Calculated properties

When an In atom (bonded to 6 O; to 5 O without the defect; 3.83 Å from the defect) at interstitial H (charge -1; as H on metal; nearest metals In at 1.8 Å, In at 1.9 Å, Zn at 2.6 Å, In at 3.2 Å and Zn at 3.5 Å) in amorphous oxide of In and Zn in the atomic ratio 2:1 is calculated with r2SCAN (remark: not checked against measurements; a learned potential made the glass; usually not the lowest form at this charge; without the cell's charged background, about 0.2 eV higher per unit of positive charge; with the core hole its sign may differ), the initial-state In 1s core-level binding energy shift relative to the In average in the defect-free film is -0.32 eV and the initial-state chemical shift of the In 1s XPS binding energy from the same atom's defect-free value is -0.34 eV.
When Tc on Si's site in α-quartz SiO2 [P3221] (net spin 4 μB at charge -1 and 3 μB at charge -2) is calculated with HSE06 (remark: such energies were too low in their lab check), the vertical absorption energy for exciting an electron from the defect at charge -2 to the conduction band is 1.73 eV and the vertical photoluminescence energy for hole capture at charge -2 is 6.09 eV.
We ran PBEsol on HSE06 geometries on C on Ge's site next to S on Ge's site in diamond-cubic Ge [Fd-3m] (at the measured lattice, charge +1, spin 1/2, about C3v symmetry, nucleus: Ge with 1 C at 2.00 Å and 3 Ge at 2.46 to 2.50 Å, 2.0 Å from the atom with the most spin, mean of 3 alike) and found that its net spin within the atom's Voronoi cell is 0.004 electrons.
When an ordered monolayer of the alcohol C4H10O (R-OH → RO* + H*, R = butyl, H* on a surface anion) on bare wurtzite ZnO(10-10) is calculated with optB88-vdW on rev-vdW-DF2 geometries (remark: not checked against measurements; a small difference, which magnifies errors; at one density or more, protons moved, so the layer isn't quite the equation's product), the ΔE per added molecule (2.98 → 3.98 molecules/nm², ΔE < 0 favorable) is -1.9 eV and the ΔE per added molecule (3.98 → 4.47 molecules/nm², ΔE < 0 favorable) is -1.5 eV.